First-principles data

GFN1-xTB (tight binding) gives WSeS (Cm) (-2% biaxial strain in the (001) plane) an E_strain of 10.31 meV per atom and a ⟨σ_∥⟩ (tension positive) of -4.792 GPa.

SevenNet-0 (machine-learned potential) predicts that Zr₃O (R32) ([11-20] axis strained uniaxially by -1%) has an E_strain of 0.354 meV per atom and an applied uniaxial stress (σ > 0 for tension) of -0.618 GPa.

rev-vdW-DF2 predicts that GeSb₂S₂Te₂ (R3m) ((0001) plane strained biaxially by +2%) has an E_strain of 5.462 meV per atom and a ⟨σ_∥⟩ (tension positive) of 1.613 GPa.

PBE predicts that ordered Sc₀.₂₅Ga₀.₂₅Al₀.₅N (P4mm) ([100] axis strained uniaxially by -2%) has an E_strain of 5.112 meV per atom and an applied uniaxial stress (σ > 0 for tension) of -8.481 GPa.

MACE-MPA-0 (machine-learned potential) gives Si₄CSn₃ (Pm) ([100] axis strained uniaxially by +0.8%) an E_strain of 0.222 meV per atom and an applied uniaxial stress (σ > 0 for tension) of 0.393 GPa.

AM05 gives rocksalt ScN ((001) plane strained biaxially by +2%) an E_strain of 11.58 meV per atom and a ⟨σ_∥⟩ (tension positive) of 8.275 GPa.

LDA predicts that ordered MoSe₀.₅Te₁.₅ (P3m1) ([11-20] axis strained uniaxially by +1.5%) has an E_strain of 2.016 meV per atom and an applied uniaxial stress (σ > 0 for tension) of 2.024 GPa.

r2SCAN predicts that a free-standing 2D crystal of SbI₃ (biaxially strained in plane by +0.8%) has an E_strain of 0.418 meV per atom and a mean in-plane stress (σ_xx + σ_yy)/2 (negative in compression) of 0.147 N/m.

MACE-MPA-0 (machine-learned potential) predicts that Sr₂HfRuO₆ (I4/m) ((100) plane strained biaxially by +2%) has an E_strain of 8.461 meV per atom and a ⟨σ_∥⟩ (tension positive) of 5.033 GPa.

SevenNet-0 (machine-learned potential) predicts that Pb₂ZrSnO₆ (Pmm2) (under uniaxial strain of +1.5% in the [100] direction, other dimensions fixed) has an E_strain of 2.316 meV per atom and an applied uniaxial stress (σ > 0 for tension) of 3.295 GPa.

PET-MAD-S 1.6 (machine-learned potential) gives ordered Ta₀.₅Nb₀.₅N (P-6) ((0001) plane strained biaxially by +3%) an E_strain of 39.03 meV per atom and a ⟨σ_∥⟩ (tension positive) of 17.55 GPa.

PBE+D3(BJ) predicts that ordered In₀.₅Ga₀.₅P₀.₅As₀.₅ (Pmm2) ((100) plane strained biaxially by -0.5%) has an E_strain of 0.511 meV per atom and a ⟨σ_∥⟩ (tension positive) of -0.675 GPa.

MACE-MPA-0 (machine-learned potential) predicts that GeScSbTe₄ (I-4m2) (under uniaxial strain of +1.5% in the [001] direction, other dimensions fixed) has an E_strain of 1.640 meV per atom and an applied uniaxial stress (σ > 0 for tension) of 1.097 GPa.

PBEsol predicts that Mo₆PbS₈ (R-3) ((0001) plane strained biaxially by +2.4%) has an E_strain of 8.342 meV per atom and a ⟨σ_∥⟩ (tension positive) of 2.914 GPa.

PET-OMat-S (machine-learned potential) predicts that PtNiGe₂ (Pmn2₁) (applied [010]–[001] shear of +1.8%) has an E_strain of 1.219 meV per atom and a σ_shear of 1.415 GPa.

EAM (force field) gives FePtNi6 (Pmm2) (-0.5% biaxial strain in the (001) plane) an E_strain of 0.470 meV per atom and a ⟨σ_∥⟩ (tension positive) of -1.381 GPa.